* β-Si$_{3}$N$_{4}$ in P6$_{3}$/m, substitutional Zn on the Si site (Zn$_{\mathrm{Si}}$), net spin moment: 2 μB for charge 0, 1 μB for charge -1: r2SCAN (remark: from an extrapolated curve; such values missed their lab check) relaxation energy (charge 0, from the geometry of charge -1) 0.28 eV, Huang Rhys factor (charge 0, from the geometry of charge -1) 2.9
* diamond cubic Si, Ni substitutional (Ni$_{\mathrm{Si}}$), net spin moment: 1 μB for charge +1, 0 μB for charge 0: HISS (remark: the spin is unsure; a lower electronic state was found; such values missed their lab check) relaxation energy (charge +1, from the geometry of charge 0) 0.18 eV, Huang Rhys factor (charge +1, from the geometry of charge 0) 12, effective phonon energy (charge +1, along the +1/0 configuration coordinate) 14 meV, relaxation energy (charge 0, from the geometry of charge +1) 0.22 eV, Huang Rhys factor (charge 0, from the geometry of charge +1) 12, effective phonon energy (charge 0, along the +1/0 configuration coordinate) 18 meV
* zinc-blende GaP in F-43m, O on P's site, net spin 1 μB at charge 0 and 0 μB at charge -1: HISS (remark: such values missed their lab check) relaxation energy (charge 0, from the geometry of charge -1) 1.31 eV, relaxation energy (charge -1, from the geometry of charge 0) 0.50 eV
* wurtzite GaN in P63mc, Ru on Ga's site, net spin 3 μB at charge 0 and 4 μB at charge -1, in a metastable form at charge 0: DD-r2SCAN (remark: a lower electronic state was found; the spin is unsure; such values missed their lab check) relaxation energy (charge 0, from the geometry of charge -1) 0.75 eV, Huang Rhys factor (charge 0, from the geometry of charge -1) 25, effective phonon energy (charge 0, along the 0/-1 configuration coordinate) 26 meV, relaxation energy (charge -1, from the geometry of charge 0) 0.80 eV, Huang Rhys factor (charge -1, from the geometry of charge 0) 25, effective phonon energy (charge -1, along the 0/-1 configuration coordinate) 27 meV
* alpha-quartz SiO$_{2}$ in P3$_{2}$21, F–H complex (F$_{\mathrm{i}}$–H$_{\mathrm{i}}$), net spin moment: 1 μB for charge -1, 0 μB for charge -2: HISS (remark: one charge is never the lowest (negative U); the pair isn't bound at some charges; such values missed their lab check) relaxation energy (charge -1, from the geometry of charge -2) 2.27 eV, Huang Rhys factor (charge -1, from the geometry of charge -2) 71, effective phonon energy (charge -1, along the -1/-2 configuration coordinate) 28 meV, relaxation energy (charge -2, from the geometry of charge -1) 2.71 eV, Huang Rhys factor (charge -2, from the geometry of charge -1) 47, effective phonon energy (charge -2, along the -1/-2 configuration coordinate) 53 meV
* 4H-SiC, substitutional F on the C site (F$_{\mathrm{C}}$), at the k site of C, total magnetic moment 0 μ_B for q = +1 and 1 μ_B for q = 0: HSE06 (remark: from an extrapolated curve; such values missed their lab check) relaxation energy (charge 0, from the geometry of charge +1) 0.42 eV, Huang Rhys factor (charge 0, from the geometry of charge +1) 10
* InGaZnO$_{4}$ in P2/m, substitutional vanadium on the Ga site, cation-ordered structure, total magnetic moment 0 μB for q = +2 and 1 μB for q = +1: r2SCAN (remark: from an extrapolated curve; such values missed their lab check) relaxation energy (charge +1, from the geometry of charge +2) 1.01 eV, Huang Rhys factor (charge +1, from the geometry of charge +2) 26
* monoclinic HfO$_{2}$, substitutional Sr on the Hf site (Sr$_{\mathrm{Hf}}$), total spin moment of 0 μB in the 0 charge state and 1 μB in the -1 charge state, with a metastable structure in the 0 charge state: HISS (remark: one charge is never the lowest (negative U); from an extrapolated curve; such values missed their lab check) relaxation energy (charge 0, from the geometry of charge -1) 3.04 eV, Huang Rhys factor (charge 0, from the geometry of charge -1) 64
* diamond-cubic Ge in Fd-3m, Ga–vacancy complex (Ga$_{\mathrm{Ge}}$–V$_{\mathrm{Ge}}$), net spin moment: 1 μB for charge -2, 0 μB for charge -3: DD-r2SCAN (remark: depends on the cell's size; such values missed their lab check) relaxation energy (charge -2, from the geometry of charge -3) 0.04 eV, Huang Rhys factor (charge -2, from the geometry of charge -3) 4.4, effective phonon energy (charge -2, along the -2/-3 configuration coordinate) 10 meV, relaxation energy (charge -3, from the geometry of charge -2) 0.06 eV, Huang Rhys factor (charge -3, from the geometry of charge -2) 5.3, effective phonon energy (charge -3, along the -2/-3 configuration coordinate) 12 meV
* rock salt MgO, substitutional P on the O site (P$_{\mathrm{O}}$), net spin moment: 2 μB for charge +1, 1 μB for charge 0: HISS (remark: such values missed their lab check) relaxation energy (charge +1, from the geometry of charge 0) 1.12 eV, Huang Rhys factor (charge +1, from the geometry of charge 0) 19, effective phonon energy (charge +1, along the +1/0 configuration coordinate) 51 meV, relaxation energy (charge 0, from the geometry of charge +1) 1.17 eV, Huang Rhys factor (charge 0, from the geometry of charge +1) 19, effective phonon energy (charge 0, along the +1/0 configuration coordinate) 52 meV
* monoclinic Ga$_{2}$O$_{3}$, substitutional Ni on the Ga site (Ni$_{\mathrm{Ga}}$), at the Ga site with 6 O neighbors (average distance 2.00 Å), spin moment 1 μB in the 0 charge state and 2 μB in the -1 charge state: DD-r2SCAN (remark: such values missed their lab check) relaxation energy (charge 0, from the geometry of charge -1) 1.09 eV, Huang Rhys factor (charge 0, from the geometry of charge -1) 21, effective phonon energy (charge 0, along the 0/-1 configuration coordinate) 46 meV, relaxation energy (charge -1, from the geometry of charge 0) 1.26 eV, Huang Rhys factor (charge -1, from the geometry of charge 0) 26, effective phonon energy (charge -1, along the 0/-1 configuration coordinate) 43 meV
* C in Fd-3m, Al on C's site, net spin 1 μB at charge 0 and 0 μB at charge -1: HISS (remark: such values missed their lab check) relaxation energy (charge 0, from the geometry of charge -1) 0.28 eV, Huang Rhys factor (charge 0, from the geometry of charge -1) 2.4, effective phonon energy (charge 0, along the 0/-1 configuration coordinate) 113 meV, relaxation energy (charge -1, from the geometry of charge 0) 0.32 eV, Huang Rhys factor (charge -1, from the geometry of charge 0) 2.5, effective phonon energy (charge -1, along the 0/-1 configuration coordinate) 129 meV
* wurtzite AlN in P63mc, interstitial C, net spin 2 μB at charge 0 and 1 μB at charge -1, in a metastable form at charge 0: HISS (remark: the spin is unsure; such values missed their lab check) relaxation energy (charge 0, from the geometry of charge -1) 1.16 eV, Huang Rhys factor (charge 0, from the geometry of charge -1) 22, effective phonon energy (charge 0, along the 0/-1 configuration coordinate) 47 meV, relaxation energy (charge -1, from the geometry of charge 0) 1.28 eV, Huang Rhys factor (charge -1, from the geometry of charge 0) 20, effective phonon energy (charge -1, along the 0/-1 configuration coordinate) 59 meV
* B4 zinc monoxide, K dopant on a Zn site, μ_tot(q = 0) = 1 μB, μ_tot(q = -1) = 0 μB: DD-r2SCAN (remark: from an extrapolated curve; such values missed their lab check) relaxation energy (charge 0, from the geometry of charge -1) 0.77 eV, Huang Rhys factor (charge 0, from the geometry of charge -1) 28
* bixbyite In$_{2}$O$_{3}$ in Ia-3, substitutional Be on the In site (Be$_{\mathrm{In}}$), at the In site with 6 O neighbors (average distance 2.19 Å), spin moment 1 μB in the 0 charge state and 0 μB in the -1 charge state: DD-r2SCAN (remark: the same atoms are lower as another defect; such values missed their lab check) relaxation energy (charge 0, from the geometry of charge -1) 1.10 eV, Huang Rhys factor (charge 0, from the geometry of charge -1) 35, effective phonon energy (charge 0, along the 0/-1 configuration coordinate) 28 meV, relaxation energy (charge -1, from the geometry of charge 0) 1.22 eV, Huang Rhys factor (charge -1, from the geometry of charge 0) 35, effective phonon energy (charge -1, along the 0/-1 configuration coordinate) 31 meV
* sapphire (Al$_{2}$O$_{3}$), substitutional Fe on the Al site (Fe$_{\mathrm{Al}}$), net spin moment: 4 μB for charge -1, 3 μB for charge -2: DD-r2SCAN (remark: such values missed their lab check) relaxation energy (charge -1, from the geometry of charge -2) 1.24 eV, Huang Rhys factor (charge -1, from the geometry of charge -2) 19, effective phonon energy (charge -1, along the -1/-2 configuration coordinate) 56 meV, relaxation energy (charge -2, from the geometry of charge -1) 1.21 eV, Huang Rhys factor (charge -2, from the geometry of charge -1) 19, effective phonon energy (charge -2, along the -1/-2 configuration coordinate) 53 meV
* zinc blende GaAs in F-43m, substitutional Cr on the Ga site (Cr$_{\mathrm{Ga}}$), net spin moment: 2 μB for charge +1, 3 μB for charge 0: HISS (remark: may be a broken-symmetry spin state; such values missed their lab check) relaxation energy (charge +1, from the geometry of charge 0) 0.13 eV, Huang Rhys factor (charge +1, from the geometry of charge 0) 9.8, effective phonon energy (charge +1, along the +1/0 configuration coordinate) 12 meV, relaxation energy (charge 0, from the geometry of charge +1) 0.15 eV, Huang Rhys factor (charge 0, from the geometry of charge +1) 10, effective phonon energy (charge 0, along the +1/0 configuration coordinate) 13 meV
* zinc blende ZnSe in F-43m, substitutional Ni on the Zn site (Ni$_{\mathrm{Zn}}$), net spin moment: 2 μB for charge 0, 1 μB for charge -1: DD-r2SCAN (remark: such values missed their lab check) relaxation energy (charge 0, from the geometry of charge -1) 0.21 eV, Huang Rhys factor (charge 0, from the geometry of charge -1) 12, effective phonon energy (charge 0, along the 0/-1 configuration coordinate) 16 meV, relaxation energy (charge -1, from the geometry of charge 0) 0.21 eV, Huang Rhys factor (charge -1, from the geometry of charge 0) 11, effective phonon energy (charge -1, along the 0/-1 configuration coordinate) 16 meV
* m-ZrO$_{2}$, substitutional S on the O site (S$_{\mathrm{O}}$), O site with Zr coordination number 3 and average bond distance 2.09 Å, supercell moment 1 μB for charge +5, 0 μB for charge +4, metastable atomic arrangement for charge +4: r2SCAN (remark: it has rearranged away from the named sites; one charge is never the lowest (negative U); an unsure charge correction; one charge would lose its carrier to a band; from an extrapolated curve; such values missed their lab check) relaxation energy (charge +5, from the geometry of charge +4) 0.88 eV, Huang Rhys factor (charge +5, from the geometry of charge +4) 21